Calculated properties

compound & symmetry & system & functional & remark & result \\
\hline
Ga–Sb bond cleavage in GaCl2(H2O)-SbH2 (a cluster model of GaSb) by HCl in aqueous solution & - & reactants plus 3 explicit H2O, preformed etchant complex conc. 1 M, incoming group attaches to the metal first & PBE0-D3(BJ)/SMD//B3LYP-D4 & this method missed its lab check; the metal has fewer neighbors than in many solids, so may react far more easily than its film; the metal may hold too few waters; ωB97M-V's barriers on metals are below measured ones & common logarithm of the transition-state theory (TST) rate per bond per second with 1 molar pre-associated etchant at 25 °C 1.1 \\
ferroelectric lithium metatantalate & R3c, #161 & substitutional vanadium on the Ta site, chemical potentials referenced to the elemental phases & HSE06 hybrid DFT & a hybrid suits this metal reservoir poorly; not checked against measurements & energy of defect formation with the Fermi level at the gap centre 2.69 eV; thermodynamically stable charge state at EF = E_VBM + Eg/2 0.00 e; ΔEf(q = +4) with the Fermi energy at the VBM -2.27 eV; ΔEf(q = +3) with the Fermi energy at the VBM -1.22 eV; ΔEf(q = +2) with the Fermi energy at the VBM 0.04 eV; ΔEf(q = 0) with the Fermi energy at the VBM 2.69 eV \\
HfO2 with the monoclinic P21/c structure, Be acceptors on 3.12% of the cation sublattice, O-site vacancies (1.56%) providing charge compensation & - & epitaxially strained to the (111) plane of the polar phase at -2% biaxial strain, in its own lowest-energy orientation, single Hf31BeO63 SQS & DFT (PBEsol) & not checked against measurements; the monoclinic phase is strongly distorted & calculated bandgap (counting any defect levels) 4.2 eV \\
V_O+H+F near the interface of amorphous SiO2 on amorphous InGaZnO4 & - & 2.2 Å deep in a-InGaZnO4, measured from interface 1 & HSE06 hybrid DFT & one site in one model; not checked against measurements & Eb relative to isolated H and F atoms, one each (Eb > 0 if bound), EF at the conduction band minimum of a-InGaZnO4 7.96 eV \\
Si-O bond breaking by OH⁻(aq) in SiO2 modeled as a Si(OH)2F-OSiH3 cluster & - & associative attack at 1 molar etchant, with 4 more water molecules included explicitly & ωB97M-V/C-PCM//B3LYP-D4 & this method missed its lab check & activation free energy at 25 °C (largest rise from the reactants or any earlier minimum) 50.5 kJ/mol; log10 of the reaction rate per bond in 1/s from the Eyring equation at 25 °C with 1 M etchant 3.9 \\
aluminum at the Σ5 (310)[001] symmetric tilt grain boundary in bcc tungsten & - & most energetically favourable interstice, solute density of one atom per 0.79 nm² & r2SCAN meta-GGA & this method missed its lab check & E_seg vs. substitutional solute in bulk W (E_seg < 0: segregation favored) 0.84 eV \\
amorphous Ga-Zn oxide (Ga:Zn = 1:1) & - & O atom (bonded to 1 Ga and 3 Zn; 3.33 Å from the defect) at an O vacancy (charge 0; the missing O was bonded to 2 Ga and 1 Zn; nearest metals Ga at 1.4 Å, Zn at 1.9 Å, Ga at 2.0 Å, Ga at 3.3 Å and Ga at 3.4 Å) & HSE06 on r2SCAN geometries & such values missed their lab check; a learned potential made the glass & ¹⁷O QCC (C_Q) -3.76 MHz \\
the aqueous cleavage of the Si-N bond of Si(NHSiH3)2(OH)-NHSiH3 (a cluster model of silicon nitride) by H3PO4 with H3O⁺ & - & 3 further explicit waters, etchant at 1 mol/L, its parts already together, associative path & PBE0-D3(BJ)/SMD//B3LYP-D4 & this method missed its lab check & G_rel of the 3rd TS (Si-N bond-breaking step, T = 25 °C, zero at isolated reactants) 10.9 kJ/mol; Gibbs free energy change from the separated reactants to the product complex at 25 °C -32.7 kJ/mol \\
Si(100)-2×1 saturated with coadsorbed OH and H (one pair per dimer, all OH on one side of the row) & - & reaction O-H* + Zr(NMe2)4 → O-Zr(NMe2)3* + HNMe2 (first ligand exchange), 1.18 nm² supercell & rev-vdW-DF2//r2SCAN+rVV10 & not checked against measurements; other bonds change too & ΔE from infinitely separated reactants to infinitely separated products -1.56 eV; ΔE_rxn from separated reactants to products still adsorbed on the surface -2.77 eV; desorption energy of the gas-phase product 1.21 eV \\
Al(CH3)2BrCl* → Al(CH3)BrCl* + CH3* on aluminum-terminated D0₂₃-phase ZrAl3(110) & - & - & harmonic transition-state theory on rev-vdW-DF2 & this method missed its lab check on barriers & log10 of the forward rate coefficient in s⁻¹ at 200 °C 0.4; log10 of the forward rate coefficient in s⁻¹ at 300 °C 2.4; log10 of the forward rate coefficient in s⁻¹ at 400 °C 3.8; lg(k_rev/s⁻¹) at 300 °C, site-normalised, unit coverages -2.1 \\
scandium and phosphorus co-doped HfO2, monoclinic P21/c polymorph, 3.12% and 3.12% of cation sites respectively & - & zero stress, one Hf30ScPO64 special quasirandom structure (SQS) & DFT-LDA & not checked against measurements & shortest pseudocubic lattice parameter 5.056 Å; intermediate pseudocubic lattice constant 5.121 Å; longest pseudocubic lattice constant 5.260 Å \\
rhombohedral lithium metaniobate & R3c, #161 & B_Nb defect, chemical potentials referenced to the elemental phases & r2SCAN with HSE06 band edges & not checked against measurements & energy of defect formation with the Fermi level at the gap centre 5.06 eV; thermodynamically stable charge state at EF = E_VBM + Eg/2 -2 e \\
homogeneous gas reaction OsO4 + CH3OH → OsO3(CH3O)(OH) (addition route) & - & - & transition-state theory with Eckart tunneling on ωB97M-V//ωB97X-D3(BJ) & not checked against measurements; may be far slower at low pressure & base-10 logarithm of the high-pressure-limit probability of reaction per collision at 100 °C -18.4; base-10 logarithm of the high-pressure-limit probability of reaction per collision at 200 °C -15.5; base-10 logarithm of the high-pressure-limit probability of reaction per collision at 300 °C -13.6; base-10 logarithm of the high-pressure-limit probability of reaction per collision at 400 °C -12.2 \\
Al(CH3)2Cl* dissociation to Al(CH3)2* and Cl* on the Al/Co-terminated CoAl(110) surface at a preadsorbed CO coverage of 6.6 nm⁻² & - & surface cell area 0.91 nm² & harmonic transition-state theory on RPBE//rev-vdW-DF2 & any barrier to entering the layer is left out; may be too fast, as any rise to the separated fragments isn't counted & log10 of the reactive sticking probability at 300 °C, assuming no blocking by the layer -14.8 \\
polar o-HfO2 with 12.5% of the cations replaced by Ti & - & epitaxially strained to the (001) plane of the polar phase at +2% biaxial strain, in its own lowest-energy orientation, single Hf28Ti4O64 SQS & r2SCAN+rVV10 & not checked against measurements & shortest pseudocubic lattice parameter 4.939 Å; intermediate pseudocubic lattice constant 5.077 Å; longest pseudocubic lattice constant 5.316 Å \\
amorphous SiBCN (hydrogen content 8 at.%, cell composition Si28B24N54C8H10) & - & reaction B-N + HBr → B-Br + H-N of one molecule with one B-N bond, at a 1.43 Å bond chosen as representative, where the B under attack is bound to 2 N and 1 C and the departing N to 2 B and 1 Si, that N having back bonds at 107° and 120° to the bond & PBE0-D3(BJ) on r2SCAN+rVV10 geometries & the glass is a bond-switching model; this glass's gap and easiest reactions may be those of defects; the attacked bond doesn't fully break & calculated cell bandgap at the Γ point after the reaction 3.88 eV \\
subsurface F_i in WSi2(112) (tetragonal, Si termination) & - & 4 F adatoms per cell (4.8 nm⁻²), the most weakly bound one moved to its preferred site between 2.15 and 4.3 Å deep while the rest remain adsorbed & rev-vdW-DF2 & metastable, as a structure with a displaced host atom lies lower & F height above the topmost atoms of the clean surface -5.05 Å; F–Si NN distance 1.84 Å; F–W NN distance 2.15 Å; distance from F to its nearest F neighbor in the adlayer 7.15 Å; Bader charge of the fluorine atom -0.91 e \\
the aqueous cleavage of the Si-O bond of Si(OH)3-OH by H3PO4 with H3O⁺ & - & 3 further explicit waters, etchant at 1 mol/L, its parts already together, associative path & ωB97M-V/SMD//B3LYP-D4 & this method missed its lab check; the change with temperature is unreliable & activation free energy at 80 °C (largest rise from the reactants or any earlier minimum) 68.1 kJ/mol; common logarithm of the transition-state theory (TST) rate per bond per second with 1 molar pre-associated etchant at 80 °C 2.8; activation free energy at 160 °C (largest rise from the reactants or any earlier minimum) 85.3 kJ/mol; common logarithm of the transition-state theory (TST) rate per bond per second with 1 molar pre-associated etchant at 160 °C 2.7 \\
fluorinated monoclinic HfO2(-111), with 18.3 F per nm² & - & surface F atom (bonded to Hf; 0.5 Å below the adsorbate-free surface's top heavy atom; one of 2 alike) beside reacted SF4 (split into F3S (with no bond to the surface) and F (on Hf)), coverage 0.76 per nm² & PBEsol ΔSCF on r2SCAN+rVV10 geometries & its lab check passed, but had no case like this; the surface is metastable, as it has a lower form; other products may be lower & F 1s core ionization energy (relative to the vacuum level of the surface with no adsorbate, calibrated using one experimental peak) 691.14 eV \\
wurtzite aluminium nitride & - & S_N–S_N pair, charge state -1, total spin 1/2, point group approx. Cs & HSE06 hybrid DFT & - & spin population summed over all Al atoms 0.65 electrons; spin population summed over all N atoms 0.35 electrons; spin population summed over all S atoms 0.00 electrons \\
Mo3Al & Pm-3n & Zr migration by the vacancy mechanism, on Mo's site, paired with a vacancy of Mo & r2SCAN meta-GGA & not checked against measurements; an upper bound; activation energies built on it missed their lab check & migration barrier in all three dimensions 4.06 eV; energy of the highest solute–vacancy exchange transition state above the lowest-energy solute–vacancy pair 3.32 eV \\
clean tantalum (110) surface & - & ordered monolayer of the carboxylic acid C7HF5O2 (R-COOH → RCOO* + ½ H2, R = pentafluorophenyl), coverage 3.26 molecules nm⁻², 2 per surface cell & BEEF-vdW on rev-vdW-DF2 geometries & not checked against measurements; a carboxylate has bent over, and binds through its carbon too & monolayer formation energy per molecule from the uncoated substrate and the vapor (negative values favorable) -3.57 eV \\
C & Fd-3m & Zr on C's site, in its lowest form at each charge & HSE06 hybrid DFT & - & CTL (0/-1) referenced to the valence band edge, cell volume changed hydrostatically by -1.5% 4.883 eV; CTL (0/-1) referenced to the valence band edge, cell volume changed hydrostatically by +1.5% 4.829 eV; (0/-1) transition level above the valence band maximum under -2% biaxial (001) in-plane strain, for the lowest-energy orientation 4.578 eV; (0/-1) transition level above the valence band maximum under +2% biaxial (001) in-plane strain, for the lowest-energy orientation 4.396 eV; CTL (0/-1) from the valence band edge at -1% strain, [110] uniaxial loading, most favourable orientation 4.873 eV; CTL (0/-1) from the valence band edge at +1% strain, [110] uniaxial loading, most favourable orientation 4.859 eV \\
HCOOH* dissociating to HCO* + OH* on Ir(111) carrying 1.9 preadsorbed (Cp) per square nanometre & - & surface cell area 1.61 nm² & harmonic transition-state theory on RPBE//rev-vdW-DF2 & the layer has a lower arrangement that the search missed & lg(k_rev/s⁻¹) at 300 °C, site-normalised, unit coverages 9.0 \\
α-Al2O3 & R-3c & C on O's site next to a vacancy of O, net spin 0 μB at charge 0 and 1 μB at charge -1 & HSE06 hybrid DFT & - & ΔQ (0/-1) 2.02 amu^½ Å; maximum atomic displacement between charge states 0 and -1 0.21 Å \\
HF* dissociation to F* + H* on Si-terminated TiSi2(111) (C54 structure) at a preadsorbed F density of 15.4 nm⁻² & - & surface cell area 1.36 nm² & harmonic transition-state theory on optB88-vdW//rev-vdW-DF2 & the same calculation in rev-vdW-DF2 missed its lab check on clean surfaces' barriers; the layer has a lower arrangement that the search missed; the surface itself rearranges; counts from the reactant's rearranged layer; may include a further rebuilding of the surface & log10 of the reactive sticking probability at 300 °C, assuming no blocking by the layer -3.6 \\
α-cristobalite SiO2(101) with 4.9 single silanols per nm² & - & band of the antisymmetric N-C stretch of CH3 bonded to N (mixed with the rock of CH3 bonded to N; the 2nd highest in wavenumber of 3 such; one mode per cell) at the reacting site after the step Hf-O-H* + SiH(NMe2)3 → Hf-O-SiH(NMe2)2* + HNMe2 (earlier: HfCl4 binds at O-H and loses Cl as HCl, then H2O replaces the grafted group's Cl with OH, releasing HCl (three times)), 1.6 nm² cell & r2SCAN+rVV10 & the product may have lower forms & d_avg of the bonds involved in the stretching mode 1.474 Å; axial component of the bond's Cartesian interatomic force constant 18.1 eV/Å²; assigned motion's contribution to the vibrational band 58 % \\
alpha-quartz germanium(IV) oxide & P3121, #152 & B_Ge defect, charge -1, C2 symmetry, local vibrational mode: the 3rd highest of 4, in a phonon gap & HSE06 at r2SCAN's lattice & its lab check passed, but had no case like this & harmonic frequency ω 793 cm^-1 \\
copper & Fm-3m, #225 & Bi solute atom at the (111) surface, unreconstructed vicinal (557), A-type steps, 12.4 Å terraces, Bi substituting for a surface-layer Cu atom at the step foot, one per 7.6 Å of step length & DFT (PBEsol) & - & Δz above the unrelaxed step-edge atoms -0.79 Å; in-plane offset Δx from the unrelaxed step edge in the step-down direction 1.90 Å; shortest bismuth-copper distance 2.50 Å \\
Ga-doped BaZrO3 perovskite with 1 Ga on Zr sites and 1 interstitial hydrogen per 8 f.u. & - & minimum-energy configuration among those sampled, fully optimized, Pm symmetry, a ≤ b ≤ c in pseudocubic notation, monodomain, clamped-cell response at 0 K & r2SCAN+rVV10 with PBEsol's Born charges and ε∞ & this method missed its lab check; its symmetry isn't settled & isotropic average of the static dielectric tensor 42.3; static κ along the a axis 40.1; zero-frequency dielectric constant for E ∥ b 42.5; εc(0) 44.4 \\
β-Si3N4(0001) terminated with 6.0 NH2 and 6.0 NH groups per nm² & - & reaction N-H* + BF3 → N-BF2* + HF (first ligand exchange), 1.50 nm² supercell & HSE06-D3(BJ)//r2SCAN+rVV10 & not checked against measurements & adsorption energy prior to reaction (negative values indicate binding) -1.45 eV; ΔE from infinitely separated reactants to infinitely separated products -0.03 eV; ΔE_rxn from separated reactants to products still adsorbed on the surface -0.26 eV; desorption energy of the gas-phase product 0.23 eV \\
carborundum & P63mc, #186 & Li interstitial at the Si core of the vacancy-type Frank partial, 4H polytype, b = 1/4[0001], ξ along ⟨11-20⟩, faulted (0001) plane, lowest-energy core among those searched, 12.3 Å line length per defect & r2SCAN meta-GGA & this method missed its lab check in Si; the clean core has a lower form, which was corrected for & defect–dislocation binding energy at EF = EV + 0.57 eV, positive for attraction 1.43 eV; defect–dislocation binding energy at EF = EV + 1.74 eV, positive for attraction 1.43 eV \\